DFT results

IrRh2In3 (Cmmm), (010) surface plane, film thickness 13.1 Å by r2SCAN → work function φ 4.69 eV
NiAgCu4 (P-3m1), (10-10) surface plane, film thickness 9.0 Å by PBEsol → work function φ 4.69 eV
Ta3WMo2 (Cmmm), (100) surface plane, film thickness 9.2 Å by PBEsol → work function φ 4.78 eV
TiPdIn, (10-10) film, about 8 Å thick by PBEsol → work function φ 4.86 eV
La2Cu3Ga6 (P-62m), (10-10) surface plane, film thickness 19.7 Å by HSE06 (remark: doubtful: the cells may differ in a second way, such as a distortion that only some of them made, so their differences needn't come from the stated change) → work function φ 3.55 eV
MgIrZn (I4mm), (110) surface plane, film thickness 13.3 Å by PBEsol → work function φ 4.43 eV
MgLaAg2 (P63/mmc), (10-10) surface plane, film thickness 8.3 Å by r2SCAN → work function φ 3.15 eV
NbIr4Al5 (P4/mmm), (110) surface plane, film thickness 8.4 Å by r2SCAN+SOC → work function φ 4.83 eV
CuInGa3 (P21/m), (010) surface plane, film thickness 5.8 Å by r2SCAN → work function φ 4.49 eV
Zr6Fe7 (R-3m), (10-11) surface plane, film thickness 8.5 Å by PBEsol → work function φ 3.58 eV
CaCo2P2, (100) film, about 8 Å thick (on the ordered crystal's own axes), with Mg for the outermost Ca by HSE06 → work function φ 4.42 eV
Pd5CuGa6 (Cmmm), (010) surface plane, film thickness 6.5 Å by r2SCAN → work function φ 4.75 eV
Sc3CuZn3Si2 (P-62m), (10-10) surface plane, film thickness 11.1 Å by HSE06 → work function φ 3.42 eV
Rh2Pt (I4/mmm), (001) surface plane, film thickness 11.5 Å by r2SCAN → work function φ 5.20 eV
Hf3Ti2In, (010) surface slab, ~13 Å thick ({110} of the parent tetragonal lattice), outermost Ti replaced by Al by HSE06 → work function φ 4.16 eV
Ra2AuO3, (001) film, about 13 Å thick (on the ordered crystal's own axes), with Ba for the outermost Ra by r2SCAN → work function φ 1.57 eV
CaNiO3 (I4/mcm), (100) surface plane, film thickness 7.6 Å by r2SCAN → work function φ 5.97 eV
Sn2HgBi2 (P-1), (001) surface plane, film thickness 11.5 Å by HSE12 → work function φ 4.17 eV
CaZnPtGe2 (I-4m2), (100) surface plane, film thickness 6.2 Å by PBEsol → work function φ 4.00 eV
ZrMnPt2, (100) surface slab, ≈8 Å thick, Mn → Fe substitution at the outermost Mn sites by r2SCAN (remark: doubtful) → work function φ 4.29 eV
CrIr2Rh (I-4m2), (100) surface, 3.8 Å film by PBEsol (remark: doubtful: this method may have relaxed the cell to another structure than the given one) → work function φ 5.05 eV
ZnP2 (Pna21), (010) surface, 5.1 Å film by LDA (remark: doubtful) → work function φ 5.09 eV
NbW5Mo4 (P4/mmm), (110) surface plane, film thickness 8.9 Å by r2SCAN → work function φ 4.73 eV
Pd4Ag5 (I4/mmm), (001) surface, 4.0 Å film by HSE06 (remark: doubtful: the k-mesh, or the interpolation on it, may be too coarse) → work function φ 4.51 eV